Relaxed structures from a DFT study of Ir on Zn's site in MgZnO2 (Pmc21)

They can include metastable forms and reference structures, such as a clean host or a free molecule. Learned potentials proposed many of the starting structures, and made any amorphous part.

A periodic cell (IrMg16O32Zn15, atomic moments summing to 2.7 μB), relaxed in r2SCAN with forces of up to 0.21 eV/Å left:
64
Lattice="-6.5291 5.614 5.1527 -6.5291 5.614 -5.1527 -6.5291 -5.614 5.1527" pbc="T T T"
Mg -6.529 4.651 -2.594
O -4.906 3.734 -2
O -8.172 3.768 -2.003
O -9.798 6.537 -1.987
Mg -9.792 0.953 -0.012
Mg -6.535 0.954 -0.022
Mg -3.275 0.955 -0.031
Zn -4.904 3.745 -0.01
Zn -11.437 3.764 -0.021
Zn -8.171 3.755 -0.018
Mg -9.794 6.578 -0.019
Zn -11.445 9.356 -0.021
O -11.434 1.874 0.49
O -8.161 1.869 0.564
O -4.904 1.858 0.561
O -13.084 4.711 0.562
O -9.802 4.707 0.579
O -6.535 4.703 0.583
O -11.43 7.475 0.571
O -13.069 10.299 0.592
Mg -9.776 -1.08 2.526
Zn -8.116 1.889 2.541
Zn -4.889 1.864 2.549
Mg -13.151 4.717 2.522
Mg -9.8 4.678 2.545
Mg -6.541 -0.952 2.58
Mg -3.271 -0.943 2.56
Zn -14.707 1.875 2.552
Mg -6.535 4.659 2.556
Zn -14.717 7.508 2.569
Zn -11.443 7.465 2.558
Ir -11.154 1.947 2.737
O -8.141 -1.916 3.15
O -4.899 -1.853 3.139
O -4.921 3.74 3.15
O -8.172 3.761 3.146
O -9.582 0.714 3.231
O -13.107 0.905 3.156
O -6.51 0.925 3.159
O -14.716 3.752 3.152
O -11.512 3.95 3.183
O -16.326 6.526 3.166
O -9.793 6.544 3.151
O -13.09 6.561 3.162
Zn -8.183 -1.876 5.132
Mg -13.049 0.963 5.123
Mg -6.536 0.972 5.123
Zn -14.685 3.747 5.136
Zn -8.174 3.749 5.138
Mg -6.547 -4.665 5.167
Mg -9.782 0.926 5.198
Zn -11.446 3.757 5.185
O -8.182 -3.755 5.722
O -14.685 1.862 5.718
O -8.163 1.871 5.734
O -16.333 4.684 5.724
O -9.802 4.701 5.739
O -9.805 -0.943 5.778
O -11.422 1.861 5.76
O -13.079 4.707 5.764
Mg -9.822 -0.965 7.742
Zn -14.664 1.833 7.706
Zn -11.439 1.866 7.759
O -13.056 0.896 8.342

A periodic cell (IrMg40O80Zn39, charge +1, atomic moments summing to 1.8 μB), relaxed in r2SCAN:
160
Lattice="13.0582 0 0 6.5291 5.614 -10.3053 6.5291 11.228 5.1527" pbc="T T T"
Mg 6.507 4.548 -7.759
Mg 9.857 10.325 -7.752
Mg 9.807 4.582 -7.747
Mg 13.059 4.646 -7.703
Mg 16.315 4.642 -7.704
Zn 11.518 7.514 -7.745
Zn 14.683 7.482 -7.714
Zn 17.845 7.509 -7.748
Mg 13.077 10.277 -7.715
Mg 16.319 10.277 -7.712
Mg 19.556 10.311 -7.744
Ir 8.103 7.453 -7.402
O 6.344 6.412 -7.158
O 9.95 6.458 -7.166
O 21.249 9.516 -7.157
O 13.078 6.517 -7.091
O 16.291 6.513 -7.091
O 11.441 9.376 -7.128
O 14.697 9.365 -7.126
O 17.958 9.368 -7.129
O 13.066 12.152 -7.133
O 16.313 12.153 -7.132
O 19.578 12.163 -7.109
O 22.865 12.17 -7.109
Mg 6.436 6.51 -5.17
Mg 9.852 6.527 -5.186
O 8.135 7.479 -5.237
Mg 13.062 12.184 -5.152
Mg 16.319 12.185 -5.151
Zn 14.692 14.947 -5.169
Zn 4.877 3.724 -5.121
Zn 8.154 3.729 -5.141
Zn 11.429 3.729 -5.12
Zn 14.683 3.736 -5.121
Mg 13.059 6.562 -5.121
Mg 16.299 6.56 -5.121
Zn 11.43 9.359 -5.141
Zn 14.687 9.362 -5.136
Zn 17.945 9.36 -5.14
Zn 8.163 9.461 -5.126
Mg 19.581 12.196 -5.139
Mg 22.857 12.195 -5.139
Zn 17.965 14.967 -5.138
Zn 21.22 14.967 -5.128
Zn 24.47 14.964 -5.145
O 11.433 13.083 -4.553
O 14.69 13.078 -4.552
O 17.948 13.085 -4.551
O 13.061 15.895 -4.562
O 16.316 15.901 -4.555
O 6.523 4.678 -4.53
O 9.783 4.691 -4.538
O 13.055 4.692 -4.513
O 16.313 4.69 -4.514
O 11.419 7.478 -4.545
O 14.68 7.483 -4.543
O 17.937 7.478 -4.547
O 9.806 10.318 -4.523
O 13.053 10.314 -4.537
O 16.323 10.314 -4.539
O 19.575 10.318 -4.528
O 21.22 13.081 -4.545
O 19.588 15.921 -4.524
O 22.851 15.92 -4.525
Zn 8.159 1.863 -2.557
Mg 6.527 4.636 -2.567
Mg 9.79 4.644 -2.574
Zn 11.444 7.493 -2.564
Zn 14.683 7.491 -2.561
Zn 17.927 7.491 -2.564
Mg 9.806 10.28 -2.557
Mg 13.057 10.271 -2.561
Mg 16.321 10.27 -2.563
Mg 19.571 10.282 -2.559
Zn 11.422 13.065 -2.564
Zn 14.694 13.068 -2.563
Zn 17.959 13.077 -2.561
Zn 21.221 13.093 -2.555
Zn 4.882 1.858 -2.535
Zn 11.43 1.862 -2.539
Zn 14.686 1.866 -2.541
Mg 13.063 4.649 -2.539
Mg 16.31 4.647 -2.539
Zn 8.153 7.49 -2.215
O 4.895 3.752 -1.977
O 8.161 3.752 -1.975
O 11.418 3.755 -1.979
O 6.522 6.524 -1.974
O 9.79 6.53 -1.973
O 13.055 6.53 -1.959
O 16.315 6.53 -1.962
O 8.159 9.378 -1.99
O 11.423 9.363 -1.969
O 14.689 9.368 -1.976
O 17.956 9.362 -1.973
O 16.326 12.135 -1.951
O 11.402 14.938 -1.961
O 14.69 14.962 -1.978
O 17.966 14.951 -1.96
O 21.215 14.967 -1.957
O 14.686 3.738 -1.917
O 9.787 12.135 -1.945
O 13.058 12.135 -1.949
O 19.591 12.138 -1.948
Mg 6.533 0.945 0.006
Mg 9.782 0.943 0.005
Zn 4.907 3.745 0.003
Zn 8.168 3.737 0.012
Zn 11.421 3.747 0.001
Mg 6.498 6.548 0.033
Mg 9.821 6.55 0.034
Mg 13.064 6.58 0.009
Mg 16.314 6.582 0.005
Zn 11.43 9.366 0.023
Zn 14.69 9.362 0.014
Zn 17.95 9.365 0.02
Mg 9.792 12.189 0.024
Mg 13.055 12.181 0.025
Mg 16.322 12.181 0.023
Mg 19.584 12.19 0.021
Mg 3.251 0.958 0.097
Mg 13.054 0.951 0.083
Zn 14.691 3.741 0.072
Zn 8.162 9.403 0.059
O 8.159 7.475 0.527
O 4.91 1.867 0.591
O 8.159 1.857 0.603
O 11.404 1.867 0.59
O 3.28 4.706 0.596
O 6.537 4.69 0.62
O 9.793 4.691 0.623
O 13.046 4.705 0.602
O 11.431 7.48 0.599
O 14.689 7.48 0.607
O 17.948 7.48 0.597
O 9.799 10.319 0.637
O 13.06 10.308 0.621
O 16.32 10.308 0.619
O 19.581 10.319 0.631
O 11.421 13.076 0.626
O 14.69 13.084 0.607
O 17.955 13.079 0.623
O 21.217 13.082 0.627
O 1.614 1.866 0.803
Zn 4.905 7.503 2.589
Zn 8.159 7.486 2.556
Zn 11.42 7.5 2.592
Zn 14.69 7.491 2.596
Mg 6.525 10.294 2.614
Mg 9.796 10.294 2.62
Mg 13.062 10.271 2.591
Mg 16.316 10.27 2.588
O 8.16 9.359 3.145
O 11.427 9.375 3.178
O 14.689 9.368 3.188
O 17.953 9.377 3.173
O 13.056 12.141 3.192
O 16.319 12.139 3.192
O 9.775 12.156 3.265
O 19.593 12.156 3.256

A periodic cell (IrMg40O80Zn39, charge +3), relaxed in r2SCAN with forces of up to 0.38 eV/Å left:
160
Lattice="13.0582 0 0 6.5291 5.614 -10.3053 6.5291 11.228 5.1527" pbc="T T T"
O 8.16 7.464 -9.433
Mg 6.515 4.513 -7.795
Mg 9.808 4.514 -7.794
Zn 11.624 7.562 -7.787
Zn 17.752 7.563 -7.789
Mg 9.882 10.346 -7.773
Mg 19.494 10.347 -7.775
Mg 13.067 4.632 -7.721
Mg 16.312 4.635 -7.718
Zn 14.685 7.471 -7.708
Mg 13.078 10.288 -7.707
Mg 16.299 10.288 -7.704
Ir 8.163 7.465 -7.377
O 6.545 6.532 -7.172
O 9.777 6.533 -7.173
O 21.218 9.328 -7.221
O 13.055 6.504 -7.084
O 16.32 6.507 -7.084
O 14.688 9.346 -7.125
O 11.419 9.361 -7.127
O 17.959 9.361 -7.127
O 19.591 12.15 -7.104
O 22.841 12.149 -7.104
O 13.062 12.161 -7.144
O 16.313 12.161 -7.143
O 8.159 7.491 -5.268
Mg 13.066 12.206 -5.159
Mg 16.316 12.205 -5.158
Zn 14.693 14.953 -5.207
Zn 17.969 14.981 -5.171
Zn 24.467 14.982 -5.169
Zn 4.876 3.723 -5.119
Zn 8.158 3.713 -5.137
Zn 11.442 3.722 -5.119
Zn 14.686 3.738 -5.138
Mg 6.455 6.523 -5.062
Mg 9.865 6.523 -5.064
Mg 13.076 6.553 -5.106
Mg 16.302 6.555 -5.105
Zn 11.461 9.371 -5.124
Zn 14.688 9.365 -5.129
Zn 17.924 9.371 -5.124
Mg 19.576 12.217 -5.131
Mg 22.864 12.216 -5.131
Zn 21.22 14.973 -5.135
Zn 8.162 9.458 -4.97
O 11.436 7.486 -4.562
O 14.688 7.487 -4.553
O 17.943 7.486 -4.561
O 11.44 13.109 -4.553
O 14.691 13.106 -4.553
O 17.942 13.108 -4.554
O 13.07 15.92 -4.568
O 16.312 15.922 -4.566
O 6.533 4.683 -4.54
O 9.785 4.683 -4.541
O 13.058 4.686 -4.522
O 16.317 4.687 -4.523
O 9.809 10.317 -4.542
O 13.061 10.334 -4.545
O 16.319 10.331 -4.547
O 19.573 10.318 -4.541
O 21.221 13.087 -4.55
O 19.583 15.928 -4.533
O 22.855 15.928 -4.53
Zn 4.888 1.852 -2.559
Zn 8.162 1.859 -2.567
Zn 11.435 1.851 -2.562
Zn 14.692 1.856 -2.592
Mg 6.526 4.616 -2.566
Mg 9.795 4.616 -2.568
Mg 13.069 4.634 -2.555
Mg 16.309 4.636 -2.555
Zn 11.468 7.495 -2.558
Zn 14.688 7.495 -2.566
Zn 17.914 7.495 -2.556
Mg 13.067 10.288 -2.562
Mg 16.316 10.286 -2.563
Zn 11.431 13.094 -2.564
Zn 14.696 13.075 -2.566
Zn 17.965 13.091 -2.564
Zn 21.227 13.101 -2.562
Mg 9.826 10.294 -2.549
Mg 19.558 10.294 -2.549
Zn 8.164 7.482 -2.127
O 4.889 3.741 -1.979
O 8.161 3.745 -1.966
O 11.43 3.74 -1.981
O 6.519 6.516 -2
O 9.806 6.515 -1.999
O 13.065 6.513 -1.977
O 16.313 6.515 -1.978
O 8.163 9.38 -2.034
O 11.435 9.363 -1.985
O 14.691 9.369 -1.986
O 17.948 9.364 -1.984
O 9.801 12.155 -1.968
O 13.06 12.16 -1.959
O 16.329 12.159 -1.96
O 19.592 12.154 -1.967
O 11.42 14.988 -1.959
O 14.691 14.998 -1.977
O 17.962 14.986 -1.959
O 21.219 14.976 -1.967
O 14.69 3.715 -1.926
Mg 6.541 0.94 -0.016
Mg 9.78 0.939 -0.015
Mg 13.056 0.95 0.036
Mg 3.265 0.95 0.037
Zn 4.902 3.742 -0.013
Zn 8.165 3.731 0.018
Zn 11.418 3.743 -0.017
Zn 14.69 3.756 0.028
Mg 6.483 6.534 0.025
Mg 9.838 6.534 0.025
Mg 13.071 6.578 -0.012
Mg 16.307 6.578 -0.012
Zn 8.162 9.412 0.046
Zn 11.442 9.358 0.015
Zn 14.692 9.357 0.006
Zn 17.939 9.357 0.017
Mg 9.8 12.193 0.002
Mg 13.059 12.178 0.017
Mg 16.325 12.178 0.015
Mg 19.584 12.191 0.001
O 8.161 7.466 0.482
O 8.161 1.848 0.619
O 4.899 1.854 0.601
O 11.422 1.855 0.6
O 3.265 4.691 0.599
O 6.522 4.674 0.626
O 9.801 4.675 0.629
O 13.056 4.69 0.598
O 11.441 7.467 0.592
O 14.689 7.47 0.602
O 17.938 7.466 0.592
O 9.803 10.318 0.6
O 13.063 10.305 0.606
O 16.318 10.306 0.606
O 19.578 10.316 0.601
O 11.427 13.082 0.61
O 14.692 13.082 0.599
O 17.957 13.08 0.608
O 21.221 13.082 0.594
Zn 8.158 7.488 2.525
Zn 4.892 7.505 2.582
Zn 11.423 7.506 2.582
Zn 14.686 7.51 2.585
Mg 9.799 10.291 2.58
Mg 13.065 10.275 2.574
Mg 16.313 10.274 2.574
Mg 19.579 10.291 2.581
O 8.161 9.361 3.118
O 11.427 9.378 3.158
O 14.689 9.373 3.184
O 17.951 9.377 3.16
O 13.055 12.145 3.181
O 16.325 12.144 3.181
O 9.774 12.155 3.233
O 19.606 12.155 3.232

A periodic cell (IrMg40O80Zn39, charge -1, atomic moments summing to 1.9 μB), relaxed in r2SCAN with forces of up to 0.10 eV/Å left:
160
Lattice="13.0582 0 0 6.5291 5.614 -10.3053 6.5291 11.228 5.1527" pbc="T T T"
Mg 9.809 4.543 -7.756
Zn 11.435 7.526 -7.775
Mg 6.576 4.693 -7.726
Mg 13.049 4.659 -7.708
Mg 16.335 4.661 -7.711
Ir 8.717 7.205 -7.686
Zn 14.691 7.492 -7.733
Zn 17.944 7.504 -7.732
Mg 9.769 10.191 -7.749
Mg 13.057 10.293 -7.718
Mg 16.296 10.284 -7.737
Mg 19.545 10.261 -7.749
O 6.449 6.545 -7.163
O 21.154 9.414 -7.167
O 13.069 6.548 -7.146
O 16.303 6.535 -7.126
O 11.452 9.389 -7.115
O 14.678 9.377 -7.136
O 17.908 9.389 -7.137
O 19.565 12.144 -7.13
O 22.847 12.099 -7.131
O 13.051 12.159 -7.111
O 16.305 12.151 -7.121
O 10.183 6.234 -6.825
Zn 11.399 3.744 -5.15
Zn 4.912 3.759 -5.156
Mg 6.559 6.599 -5.218
Mg 13.034 6.585 -5.174
Mg 16.328 6.572 -5.16
Zn 8.157 9.308 -5.223
Zn 17.954 9.355 -5.151
Mg 9.784 12.146 -5.159
Mg 19.596 12.146 -5.159
Zn 8.168 3.745 -5.138
Zn 14.676 3.75 -5.136
Zn 11.413 9.357 -5.138
Zn 14.68 9.356 -5.145
Mg 13.047 12.179 -5.141
Mg 16.32 12.168 -5.147
Zn 17.98 14.938 -5.15
Zn 21.223 14.95 -5.134
Zn 14.686 14.963 -5.136
Zn 24.478 14.957 -5.129
Mg 9.81 6.544 -4.939
O 6.541 4.722 -4.562
O 13.036 4.712 -4.558
O 16.322 4.699 -4.555
O 14.684 7.468 -4.572
O 17.965 7.47 -4.567
O 11.407 13.068 -4.554
O 14.687 13.071 -4.557
O 17.965 13.051 -4.564
O 21.219 13.065 -4.555
O 13.052 15.907 -4.553
O 16.347 15.878 -4.578
O 8.154 7.474 -4.48
O 11.45 7.502 -4.484
O 9.772 10.286 -4.534
O 13.055 10.311 -4.531
O 16.315 10.3 -4.536
O 19.591 10.285 -4.538
O 19.595 15.905 -4.535
O 22.846 15.915 -4.536
O 9.784 4.643 -4.448
Zn 8.154 1.862 -2.566
Zn 11.422 1.861 -2.557
Mg 6.523 4.671 -2.591
Mg 13.043 4.669 -2.58
Mg 16.316 4.663 -2.579
Zn 14.682 7.478 -2.586
Zn 17.958 7.476 -2.587
Mg 16.322 10.249 -2.567
Mg 19.595 10.249 -2.572
Mg 9.779 10.271 -2.567
Mg 13.047 10.263 -2.561
Zn 17.974 13.035 -2.572
Zn 11.427 13.098 -2.56
Zn 14.682 13.053 -2.566
Zn 21.224 13.092 -2.561
Zn 4.881 1.865 -2.539
Zn 14.674 1.877 -2.52
Mg 9.779 4.63 -2.497
Zn 8.138 7.491 -2.513
Zn 11.429 7.502 -2.513
O 8.128 3.74 -1.968
O 11.429 3.743 -1.976
O 4.895 3.763 -2.003
O 14.678 3.78 -1.994
O 9.789 6.525 -1.956
O 13.059 6.536 -1.957
O 16.318 6.54 -1.979
O 14.682 9.358 -1.981
O 17.958 9.357 -1.976
O 13.047 12.127 -1.951
O 16.324 12.114 -1.959
O 19.608 12.113 -1.951
O 14.694 14.921 -1.972
O 17.982 14.897 -1.987
O 11.451 14.981 -1.994
O 21.223 14.977 -1.98
O 6.513 6.524 -1.939
O 8.163 9.372 -1.936
O 11.411 9.385 -1.95
O 9.795 12.142 -1.947
Mg 6.534 0.929 -0.009
Mg 9.772 0.942 0.002
Zn 8.129 3.741 0.019
Zn 11.415 3.749 0.009
Zn 4.891 3.755 -0.011
Zn 14.662 3.801 0.02
Mg 6.517 6.578 0.024
Mg 9.78 6.583 0.016
Mg 13.045 6.598 0.009
Mg 16.32 6.579 -0.004
Zn 8.162 9.388 0.048
Zn 11.405 9.391 0.038
Zn 14.69 9.359 0.009
Zn 17.961 9.362 0.014
Mg 9.786 12.203 0.027
Mg 13.048 12.187 0.021
Mg 16.321 12.179 0.015
Mg 19.588 12.185 0.022
Mg 3.215 0.986 0.109
Mg 13.021 0.964 0.062
O 4.935 1.871 0.54
O 1.538 1.952 0.548
O 8.15 1.856 0.581
O 11.371 1.874 0.578
O 3.27 4.715 0.583
O 6.517 4.71 0.621
O 9.766 4.707 0.595
O 13.011 4.742 0.593
O 8.15 7.489 0.6
O 11.409 7.497 0.592
O 14.688 7.48 0.593
O 17.944 7.484 0.6
O 13.061 10.312 0.615
O 16.32 10.306 0.615
O 19.576 10.319 0.642
O 11.422 13.102 0.61
O 14.686 13.08 0.598
O 17.952 13.082 0.603
O 21.211 13.098 0.623
O 9.787 10.341 0.661
Zn 14.692 7.446 2.583
Zn 4.871 7.469 2.588
Zn 8.148 7.496 2.591
Zn 11.411 7.484 2.584
Mg 6.513 10.275 2.616
Mg 9.79 10.297 2.64
Mg 13.064 10.253 2.583
Mg 16.315 10.255 2.587
O 14.69 9.339 3.175
O 8.153 9.371 3.178
O 11.428 9.363 3.167
O 17.941 9.352 3.182
O 13.055 12.124 3.173
O 16.309 12.129 3.183
O 19.569 12.141 3.22
O 9.779 12.165 3.25

A periodic cell (IrMg40O80Zn39, atomic moments summing to 2.7 μB), relaxed in r2SCAN:
160
Lattice="13.0582 0 0 6.5291 5.614 -10.3053 6.5291 11.228 5.1527" pbc="T T T"
Mg 6.535 4.648 -7.735
Mg 9.82 4.59 -7.732
Mg 13.066 4.648 -7.72
Mg 16.329 4.66 -7.725
Ir 8.352 7.374 -7.717
Zn 11.498 7.502 -7.735
Zn 14.7 7.495 -7.733
Zn 17.923 7.508 -7.736
Mg 9.794 10.278 -7.736
Mg 13.053 10.285 -7.72
Mg 16.306 10.286 -7.732
Mg 19.555 10.295 -7.733
O 6.425 6.502 -7.111
O 13.096 6.524 -7.122
O 16.313 6.534 -7.126
O 11.424 9.371 -7.13
O 14.682 9.376 -7.139
O 17.933 9.384 -7.139
O 21.193 9.461 -7.112
O 22.849 12.149 -7.122
O 13.05 12.154 -7.119
O 16.308 12.153 -7.123
O 19.569 12.161 -7.121
O 10.032 6.393 -6.997
Zn 4.906 3.752 -5.161
Mg 6.531 6.577 -5.152
Mg 13.067 6.571 -5.152
Mg 16.328 6.575 -5.157
Zn 14.685 14.976 -5.152
Zn 8.162 3.743 -5.137
Zn 11.422 3.737 -5.149
Zn 14.693 3.749 -5.15
Mg 9.828 6.545 -5.054
Zn 8.153 9.362 -5.135
Zn 11.419 9.36 -5.137
Zn 14.683 9.359 -5.146
Zn 17.945 9.363 -5.145
Mg 13.055 12.188 -5.146
Mg 16.316 12.186 -5.149
Mg 19.583 12.18 -5.148
Mg 22.848 12.179 -5.148
Zn 17.954 14.969 -5.148
Zn 21.215 14.967 -5.139
Zn 24.474 14.966 -5.144
O 13.053 4.698 -4.558
O 16.331 4.703 -4.56
O 8.174 7.472 -4.558
O 14.697 7.478 -4.561
O 17.957 7.483 -4.559
O 11.421 13.085 -4.557
O 14.688 13.095 -4.556
O 17.95 13.086 -4.562
O 21.216 13.083 -4.557
O 13.051 15.92 -4.554
O 6.534 4.703 -4.546
O 9.795 4.667 -4.507
O 11.453 7.487 -4.529
O 9.79 10.309 -4.537
O 13.055 10.315 -4.544
O 16.313 10.314 -4.544
O 19.576 10.309 -4.535
O 16.32 15.928 -4.546
O 19.582 15.922 -4.543
O 22.847 15.925 -4.546
Zn 4.902 1.875 -2.575
Zn 8.16 1.867 -2.568
Zn 11.426 1.868 -2.573
Zn 14.687 1.873 -2.557
Mg 6.527 4.661 -2.576
Mg 13.05 4.666 -2.589
Mg 16.326 4.667 -2.59
Zn 8.151 7.486 -2.562
Zn 14.686 7.486 -2.576
Zn 17.95 7.489 -2.574
Mg 9.792 10.273 -2.565
Mg 13.057 10.271 -2.571
Mg 16.319 10.266 -2.572
Mg 19.586 10.265 -2.565
Zn 11.429 13.089 -2.564
Zn 14.693 13.085 -2.564
Zn 17.969 13.063 -2.571
Zn 21.227 13.093 -2.563
Mg 9.791 4.64 -2.544
Zn 11.436 7.492 -2.546
O 8.15 3.749 -1.978
O 11.432 3.749 -1.98
O 4.894 3.759 -1.989
O 14.689 3.773 -2.02
O 6.523 6.532 -1.968
O 9.792 6.529 -1.98
O 13.061 6.531 -1.962
O 16.32 6.536 -1.973
O 8.162 9.362 -1.982
O 11.425 9.374 -1.975
O 14.686 9.365 -1.981
O 17.951 9.367 -1.98
O 9.797 12.142 -1.96
O 13.062 12.14 -1.966
O 16.324 12.136 -1.966
O 19.601 12.131 -1.961
O 17.98 14.936 -1.983
O 11.43 14.971 -1.994
O 14.695 14.97 -1.978
O 21.23 14.975 -1.986
Mg 6.526 0.949 0
Mg 13.023 0.944 -0.015
Mg 3.262 0.96 -0.01
Mg 9.782 0.954 0
Zn 8.154 3.748 0.007
Zn 11.428 3.75 0.003
Zn 4.893 3.751 -0.002
Zn 14.683 3.794 -0.034
Mg 6.523 6.57 0.004
Mg 9.79 6.575 -0.002
Mg 13.056 6.581 0.006
Mg 16.321 6.581 -0.001
Zn 8.164 9.359 0.009
Zn 11.424 9.365 0.013
Zn 14.691 9.359 0.01
Zn 17.955 9.359 0.01
Mg 9.794 12.192 0.013
Mg 13.058 12.183 0.006
Mg 16.323 12.18 0.008
Mg 19.592 12.183 0.011
O 1.597 1.894 0.433
O 4.896 1.865 0.589
O 8.154 1.865 0.584
O 11.408 1.869 0.582
O 3.263 4.708 0.597
O 6.522 4.699 0.614
O 9.789 4.703 0.598
O 13.05 4.711 0.605
O 8.157 7.474 0.588
O 11.419 7.48 0.589
O 14.689 7.478 0.596
O 17.954 7.477 0.593
O 9.792 10.315 0.608
O 13.059 10.31 0.611
O 16.322 10.307 0.611
O 19.589 10.306 0.606
O 11.431 13.097 0.588
O 14.69 13.085 0.595
O 17.955 13.081 0.592
O 21.219 13.095 0.599
Zn 4.887 7.488 2.583
Zn 8.148 7.491 2.579
Zn 11.409 7.493 2.582
Zn 14.682 7.483 2.587
Mg 6.523 10.268 2.576
Mg 9.79 10.278 2.579
Mg 13.056 10.271 2.582
Mg 16.317 10.271 2.584
O 8.159 9.371 3.165
O 11.419 9.373 3.169
O 14.686 9.366 3.175
O 17.95 9.368 3.171
O 9.802 12.148 3.172
O 13.056 12.143 3.183
O 16.32 12.144 3.182
O 19.578 12.137 3.167

A periodic cell (IrMg40O80Zn39, charge +2, atomic moments summing to 0.9 μB), relaxed in r2SCAN with forces of up to 0.12 eV/Å left:
160
Lattice="13.0582 0 0 6.5291 5.614 -10.3053 6.5291 11.228 5.1527" pbc="T T T"
O 8.11 7.449 -9.459
Mg 6.483 4.513 -7.78
Zn 17.785 7.526 -7.781
Zn 11.56 7.565 -7.768
Mg 9.906 10.324 -7.764
Mg 9.795 4.623 -7.746
Mg 13.056 4.649 -7.713
Mg 16.302 4.634 -7.712
Zn 14.676 7.478 -7.711
Mg 13.112 10.295 -7.713
Mg 16.342 10.282 -7.703
Mg 19.587 10.301 -7.74
Ir 8.042 7.418 -7.374
O 6.376 6.423 -7.164
O 9.838 6.633 -7.177
O 21.332 9.363 -7.186
O 13.049 6.52 -7.09
O 16.295 6.508 -7.089
O 11.477 9.391 -7.121
O 14.72 9.357 -7.124
O 17.996 9.351 -7.13
O 19.607 12.136 -7.102
O 22.86 12.149 -7.108
O 13.079 12.166 -7.135
O 16.328 12.158 -7.133
O 8.088 7.459 -5.248
Mg 13.071 12.202 -5.152
Zn 14.694 14.966 -5.178
Zn 24.461 14.971 -5.165
Zn 4.859 3.712 -5.119
Zn 8.149 3.731 -5.137
Zn 11.429 3.734 -5.118
Zn 14.676 3.735 -5.129
Mg 6.398 6.487 -5.116
Mg 9.837 6.56 -5.129
Mg 13.055 6.561 -5.114
Mg 16.28 6.554 -5.113
Zn 8.174 9.442 -5.071
Zn 11.463 9.374 -5.129
Zn 14.694 9.364 -5.13
Zn 17.94 9.36 -5.131
Mg 16.322 12.2 -5.15
Mg 19.581 12.206 -5.131
Mg 22.862 12.199 -5.136
Zn 17.956 14.98 -5.143
Zn 21.215 14.969 -5.132
O 9.778 4.714 -4.555
O 17.915 7.479 -4.551
O 11.436 13.094 -4.555
O 13.054 15.903 -4.565
O 6.511 4.663 -4.526
O 13.052 4.693 -4.515
O 16.305 4.686 -4.515
O 11.418 7.489 -4.549
O 14.67 7.487 -4.545
O 9.809 10.309 -4.532
O 13.07 10.332 -4.533
O 16.33 10.325 -4.544
O 19.589 10.31 -4.547
O 14.696 13.105 -4.548
O 17.95 13.101 -4.547
O 21.224 13.083 -4.547
O 16.311 15.932 -4.539
O 19.583 15.927 -4.528
O 22.848 15.924 -4.528
Zn 8.159 1.865 -2.564
Zn 11.427 1.862 -2.552
Zn 14.687 1.859 -2.564
Mg 6.524 4.624 -2.56
Mg 9.794 4.639 -2.58
Zn 11.459 7.495 -2.556
Zn 14.681 7.493 -2.56
Zn 17.912 7.495 -2.557
Mg 9.816 10.282 -2.554
Mg 13.068 10.287 -2.555
Mg 16.32 10.286 -2.562
Mg 19.565 10.294 -2.562
Zn 11.417 13.066 -2.567
Zn 14.7 13.095 -2.559
Zn 17.954 13.11 -2.557
Zn 21.22 13.099 -2.558
Zn 4.882 1.855 -2.545
Mg 13.069 4.641 -2.544
Mg 16.306 4.64 -2.542
Zn 8.152 7.491 -2.175
O 4.89 3.746 -1.977
O 8.166 3.754 -1.973
O 11.423 3.753 -1.98
O 6.516 6.522 -1.987
O 9.794 6.529 -1.986
O 13.058 6.518 -1.959
O 16.309 6.521 -1.967
O 8.158 9.383 -2.009
O 11.433 9.367 -1.974
O 14.694 9.37 -1.978
O 17.954 9.367 -1.98
O 9.784 12.138 -1.955
O 13.063 12.16 -1.953
O 16.327 12.158 -1.956
O 19.582 12.154 -1.962
O 11.389 14.946 -1.957
O 14.685 15.011 -1.977
O 17.943 15.003 -1.959
O 21.204 14.974 -1.961
O 14.687 3.721 -1.912
Mg 6.528 0.945 -0.005
Mg 9.769 0.939 -0.011
Mg 13.033 0.939 0.044
Zn 4.912 3.746 -0.007
Zn 8.174 3.736 0.014
Zn 11.427 3.746 -0.005
Mg 6.494 6.546 0.029
Mg 9.831 6.544 0.032
Mg 13.071 6.568 0.01
Mg 16.311 6.575 0
Zn 11.439 9.359 0.022
Zn 14.691 9.357 0.012
Zn 17.944 9.36 0.018
Mg 9.79 12.185 0.014
Mg 13.056 12.183 0.024
Mg 16.321 12.182 0.019
Mg 19.578 12.192 0.009
Mg 3.243 0.968 0.07
Zn 14.695 3.728 0.061
Zn 8.161 9.409 0.053
O 8.163 7.473 0.51
O 4.897 1.865 0.594
O 8.152 1.855 0.611
O 11.4 1.859 0.586
O 3.276 4.692 0.597
O 6.537 4.686 0.62
O 9.806 4.684 0.63
O 13.063 4.686 0.618
O 11.441 7.47 0.601
O 14.691 7.472 0.607
O 17.943 7.47 0.595
O 9.802 10.315 0.622
O 13.063 10.308 0.615
O 16.32 10.309 0.609
O 19.578 10.319 0.615
O 11.417 13.071 0.622
O 14.69 13.092 0.6
O 17.951 13.09 0.612
O 21.214 13.081 0.612
Zn 8.175 7.497 2.544
Zn 4.906 7.5 2.588
Zn 11.444 7.495 2.593
Zn 14.701 7.499 2.592
Mg 6.524 10.289 2.595
Mg 9.803 10.293 2.604
Mg 13.063 10.273 2.585
Mg 16.314 10.272 2.577
O 8.165 9.368 3.141
O 11.43 9.371 3.178
O 14.69 9.368 3.186
O 17.95 9.375 3.162
O 13.056 12.145 3.186
O 16.319 12.142 3.181
O 19.593 12.154 3.234
O 9.771 12.157 3.254
